Simulation summary

Formula & Symmetry & Case & Theory & Mean NN distance [Å] & z$_{max}$ − z$_{min}$ of the slab's atomic positions [Å] & Shortest nearest-neighbor distance [Å] \\
\hline
Ta2WMo2 & C2/m & (100) surface, 6.5 Å film & PBEsol & 2.623 & 4.867 & 2.575 \\